DD-r2SCAN run on c-Si, B-N pair (BSi–NSi), energetically preferred configuration in each charge state finished: lowest principal value of the elastic dipole (positive if it expands the crystal) (charge 0) = -24.9 eV, middle principal value of the elastic dipole (positive if it expands the crystal) (charge 0) = -24.9 eV, highest principal value of the elastic dipole (positive if it expands the crystal) (charge 0) = -4.5 eV
r2SCAN run on hexagonal GaN, Ga-site Zr (ZrGa), energetically preferred configuration in each charge state (remark: not checked against measurements) finished: lowest principal value of the elastic dipole (positive if it expands the crystal) (charge +1, Fermi level at the valence band top) = 5.6 eV, middle principal value of the elastic dipole (positive if it expands the crystal) (charge +1, Fermi level at the valence band top) = 12.1 eV, highest principal value of the elastic dipole (positive if it expands the crystal) (charge +1, Fermi level at the valence band top) = 12.1 eV
r2SCAN run on alpha-Al2O3 (space group R-3c), Al-site P (PAl), energetically preferred configuration in each charge state (remark: not checked against measurements) finished: lowest principal value of the elastic dipole (positive if it expands the crystal) (charge +2, Fermi level at the valence band top) = -8.9 eV, middle principal value of the elastic dipole (positive if it expands the crystal) (charge +2, Fermi level at the valence band top) = -8.9 eV, highest principal value of the elastic dipole (positive if it expands the crystal) (charge +2, Fermi level at the valence band top) = 8.7 eV
DD-r2SCAN run on wurtzite AlN (space group P6_3mc), N-site Si (SiN), energetically preferred configuration in each charge state (remark: not checked against measurements) finished: lowest principal value of the elastic dipole (positive if it expands the crystal) (charge 0) = 20.4 eV, middle principal value of the elastic dipole (positive if it expands the crystal) (charge 0) = 26.1 eV, highest principal value of the elastic dipole (positive if it expands the crystal) (charge 0) = 27.4 eV
PBEsol run on HfO2 (space group Pca21), interstitial S, in the lowest form on its migration path (remark: a rival form or path lies close; not checked against measurements) finished: lowest principal value of the elastic dipole (positive if it expands the crystal) (charge -2, Fermi level at the valence band top) = 13.8 eV, middle principal value of the elastic dipole (positive if it expands the crystal) (charge -2, Fermi level at the valence band top) = 27.2 eV, highest principal value of the elastic dipole (positive if it expands the crystal) (charge -2, Fermi level at the valence band top) = 32.7 eV
DD-r2SCAN run on monoclinic Ga2O3, Ga-site Ta (TaGa), energetically preferred configuration in each charge state (remark: not checked against measurements) finished: lowest principal value of the elastic dipole (positive if it expands the crystal) (charge +2, Fermi level at the valence band top) = 5.6 eV, middle principal value of the elastic dipole (positive if it expands the crystal) (charge +2, Fermi level at the valence band top) = 8.3 eV, highest principal value of the elastic dipole (positive if it expands the crystal) (charge +2, Fermi level at the valence band top) = 10.4 eV
r2SCAN run on hexagonal La2O3 (space group P-3m1), Fe on La's site, in its lowest form at each charge (remark: the supercell may bias an open shell's anisotropy; not checked against measurements) finished: lowest principal value of the elastic dipole (positive if it expands the crystal) (charge +2, Fermi level at the valence band top) = -9.9 eV, middle principal value of the elastic dipole (positive if it expands the crystal) (charge +2, Fermi level at the valence band top) = -6.8 eV, highest principal value of the elastic dipole (positive if it expands the crystal) (charge +2, Fermi level at the valence band top) = 3.0 eV
DD-r2SCAN run on zinc-blende Si0.5Ge0.5, B at an interstitial site (B_i), ordered phase of the alloy, minimum-energy defect configuration at each q (remark: not checked against measurements) finished: lowest principal value of the elastic dipole (positive if it expands the crystal) (charge -1, Fermi level at the valence band top) = -7.2 eV, middle principal value of the elastic dipole (positive if it expands the crystal) (charge -1, Fermi level at the valence band top) = -5.4 eV, highest principal value of the elastic dipole (positive if it expands the crystal) (charge -1, Fermi level at the valence band top) = 17.6 eV
HSE06 run on monoclinic ZrO2 (space group P2_1/c), Zr-site Cr (CrZr), energetically preferred configuration in each charge state (remark: the supercell may bias an open shell's anisotropy; not checked against measurements) finished: lowest principal value of the elastic dipole (positive if it expands the crystal) (charge -1, Fermi level at the valence band top) = -10.3 eV, middle principal value of the elastic dipole (positive if it expands the crystal) (charge -1, Fermi level at the valence band top) = -5.0 eV, highest principal value of the elastic dipole (positive if it expands the crystal) (charge -1, Fermi level at the valence band top) = 0.5 eV
r2SCAN run on 4H-SiC, Si-site Ni (NiSi), energetically preferred configuration in each charge state (remark: not checked against measurements) finished: lowest principal value of the elastic dipole (positive if it expands the crystal) (charge -1, Fermi level at the valence band top) = 2.4 eV, middle principal value of the elastic dipole (positive if it expands the crystal) (charge -1, Fermi level at the valence band top) = 2.4 eV, highest principal value of the elastic dipole (positive if it expands the crystal) (charge -1, Fermi level at the valence band top) = 7.0 eV
PBEsol run on ordered Hf0.5Zr0.5O2 (space group Pc), Fe at an interstitial site (Fe_i), ordered phase of the alloy, lowest-energy point on the hopping path (remark: a rival form or path lies close; the supercell may bias an open shell's anisotropy; not checked against measurements) finished: lowest principal value of the elastic dipole (positive if it expands the crystal) (charge 0) = 11.2 eV, middle principal value of the elastic dipole (positive if it expands the crystal) (charge 0) = 12.6 eV, highest principal value of the elastic dipole (positive if it expands the crystal) (charge 0) = 14.9 eV
r2SCAN run on low quartz (SiO2), Pt at an interstitial site (Pt_i), ground-state configuration along the migration path (remark: a rival form or path lies close; not checked against measurements) finished: lowest principal value of the elastic dipole (positive if it expands the crystal) (charge 0) = 2.2 eV, middle principal value of the elastic dipole (positive if it expands the crystal) (charge 0) = 3.1 eV, highest principal value of the elastic dipole (positive if it expands the crystal) (charge 0) = 12.1 eV